Simulation summary

* reaction Rh(CH2CHCHCH2)(Cp)* → Rh(CH2CHCHCH2)* + (Cp)* on Rh(211) precovered with 7.9 NH per nm², simulation cell of 1.78 nm² in the surface plane: harmonic transition-state theory on optB88-vdW//rev-vdW-DF2 (remark: the same calculation in rev-vdW-DF2 missed its lab check on clean surfaces' barriers; may be too fast, as any rise to the separated fragments isn't counted) decadic logarithm of the forward rate coefficient in s⁻¹ at 200 °C 7.6, decadic logarithm of the forward rate coefficient in s⁻¹ at 300 °C 8.3, decadic logarithm of the forward rate coefficient in s⁻¹ at 400 °C 8.9, log10 of the reactive sticking probability at 300 °C, assuming no blocking by the layer -0.1
* Al(CH3CH(CH2)CH3)3 adsorbed on Al/Ni-terminated NiAl(110) precovered with 1.8 acac per nm², 1.64 nm² cell, acac: acetylacetonate: rev-vdW-DF2 d(Al_ads–Ni_surf), shortest 2.45 Å, shortest Al_ads–Al_surf distance 2.88 Å, d(C_ads–Al_surf), shortest 2.13 Å, r<sub>max</sub>(Al–C), adsorbate-internal bonds 2.49 Å, longest C–C bond in the adsorbed species 1.55 Å
* Ga3AlP4 (space group P-43m), Ca on Al's site, an ordered alloy: HSE06 (remark: not converged with the cell's size; not checked against measurements) emission FWHM at room temperature for electron capture in charge state 0 0.28 eV
* α-cristobalite SiO2(101) with 4.9 single silanols per nm², O atom (in a molecule with no bond to the surface; bonded to H and Si; accepting 2 H bonds from O, donating an H bond to O) of intact adsorbed SiMe3(OH), coverage 0.61 per nm²: PBEsol ΔSCF on r²SCAN+rVV10 geometries (remark: its lab check passed, but had no case like this) O 1s BE (vs. E<sub>vac</sub> of the adsorbate-free surface, one-point calibration to experiment) 538.06 eV, O 1s binding energy shift relative to the substrate peak 0.12 eV
* GaN, (Li<sub>Ga</sub>–Mg<sub>Ga</sub>) defect complex, most stable geometry for each charge state: r²SCAN (remark: the pair may not be bound; not checked against measurements) (−/2−) level relative to the valence band maximum 0.66 eV, pressure coefficient of the (-1/-2) charge transition level with respect to the valence band edge 1 meV/GPa, d[E<sub>C</sub> − ε(-1/-2)]/dP 35 meV/GPa
* homogeneous gas reaction Ga(CH<sub>3</sub>)<sub>3</sub> + O → Ga(CH<sub>2</sub>)(CH<sub>3</sub>)<sub>2</sub> + OH (abstraction by O): ωB97M-V//ωB97X-D3(BJ) Δ<sub>r</sub>H(298 K) -14.6 kJ/mol, reaction Gibbs energy Δ<sub>r</sub>G at 100 °C and 1 bar -26.1 kJ/mol, reaction Gibbs energy Δ<sub>r</sub>G at 200 °C and 1 bar -29.8 kJ/mol, reaction Gibbs energy Δ<sub>r</sub>G at 300 °C and 1 bar -33.6 kJ/mol, reaction Gibbs energy Δ<sub>r</sub>G at 400 °C and 1 bar -37.5 kJ/mol
* free monolayer of h-BN, one impact of a neutral 25 eV Ar atom, along the surface normal, projectile path 0.08 Å from N and 1.38 Å from B, each at the top of the surface, 0 K slab, depths from the highest atom of the host, negative above it: r²SCAN molecular dynamics (remark: one trajectory, not a mean) projectile KE after 1.2 fs 25.02 eV, projectile KE after 7.1 fs 24.74 eV, projectile KE after 13 fs 22.30 eV, projectile KE after 20.6 fs 10.11 eV, projectile KE after 42.1 fs 0.21 eV, projectile KE after 82.1 fs 0.80 eV
* NiSi2 (space group Fm-3m), dissolved Zn, rich limits set by the pure elements or spontaneous vacancies, ignoring other compounds: r²SCAN (remark: this method missed its lab check; this route is in doubt) equilibrium activation energy for diffusion by the Si vacancy mechanism, relative to its most stable site (Ni-rich limit) 1.56 eV, Si-rich equilibrium activation enthalpy of diffusion via V_Si, with its most stable site as the zero of energy 1.73 eV
* gaseous AlMe2(NC4H8), name: dimethyl(pyrrolidino)aluminium: CCSD(T)//ωB97X-D3(BJ) (remark: not checked against measurements; the ion is at best metastable) adiabatic electron affinity EA_ad -0.14 eV, VDE of the anion 0.53 eV
* β-Si<sub>3</sub>N<sub>4</sub> (0001) surface without adsorbates, Si atom (in F3Si; bonded to 3 F, and to N of the surface) of reacted SiF4 (split into F3Si (on N and Si) and F (on Si)), adsorption density 0.67 nm⁻²: HSE06 ΔSCF on r²SCAN+rVV10 geometries (remark: its lab check passed, but had no case like this; the surface is metastable, as it has a lower form; other products may be lower) Si 2p3/2 BE (vs. E<sub>vac</sub> of the adsorbate-free surface, one-point calibration to experiment) 110.45 eV, Si 2p3/2 binding energy shift relative to the substrate peak 3.64 eV
* Zn-site W near the a-HfO<sub>2</sub>/a-InGaZn<sub>4</sub>O<sub>7</sub> interface, depth in a-HfO<sub>2</sub> = 0.3 Å, relative to interface 1: HSE06 (remark: one site in one model; shallow levels aren't counted; includes a wider rearrangement of the stack) stable charge state q for any E<sub>F</sub> in the a-InGaZn<sub>4</sub>O<sub>7</sub> gap 4 e
* bare Ta(110) surface, surface Ta atom (bonded to H and 10 Ta; level with the adsorbate-free surface's top heavy atom) beside reacted AlMe2Cl (split into C2H5Al (on Ta), H (on Ta) and Cl (on Ta)), adsorption density 0.81 nm⁻²: r²SCAN+rVV10 (remark: other products may be lower) tantalum–hydrogen bond length 1.90 Å, minimum Ta–Ta bond length 2.75 Å, length of the longest tantalum–tantalum bond 3.30 Å
* gas-phase protolysis Cu(iPr-amd) + CH3CH(CH3)OH → Cu(CH3CH(CH3)O) + HiPr-amd, HiPr-amd: N,N'-diisopropylacetamidine, iPr-amd: N,N'-diisopropylacetamidinate: r²SCAN-D4//ωB97X-D3(BJ) (remark: the same calculation in ωB97M-V missed its lab check on transition metals' reaction enthalpies) Δ<sub>r</sub>H(298 K) 43.4 kJ/mol
* MoCl<sub>5</sub> adsorbed at 3.2 N(CH<sub>3</sub>)<sub>2</sub> nm⁻² precoverage on the Si-terminated tetragonal MoSi<sub>2</sub>(112) surface, simulation cell of 1.24 nm² in the surface plane: rev-vdW-DF2 adsorbate net charge from Bader charge analysis -1.73 e, adsorbate-induced work function change 1.03 eV, highest harmonic wavenumber of the adsorbate 332 1/cm
* transition state of the gas-phase reaction Ru(cyclo[CHCHCHCHN])(EtCp) + Si(OH)3(Si(OH)3) → Ru(cyclo[CHCHCHCHN])(Si(OH)3) + Si(OH)3(cyclo[C(CH2CH3)CHCHCHCH]), singlet path, step 2 of 2; second reactant: a molecular model of an oxygen vacancy, which is an Si-Si bond; surface modeled: silica: ωB97X-D3(BJ) magnitude of ν<sub>imag</sub> 72 1/cm, d(Ru–Si) of the additional bond between the reactants 2.95 Å, order of the additional ruthenium-silicon bond between the two reacting species from Mayer analysis 0.14, overall charge on the first reactant's atoms by Hirshfeld (stockholder) partitioning 0.16 e
* bare β-Ga2O3(010), reaction GaCl3(CH3CN)* + 3 H* (on O) → Ga vacancy holding 3 H + GaCl3(CH3CN)(g) at a top Ga atom (originally bonded to 3 O), 1.37 nm² cell: HSE06-D3(BJ)//r²SCAN+rVV10 (remark: not checked against measurements; a state may be metastable; the surface is metastable, as it has a lower form) etch product desorption energy 3.15 eV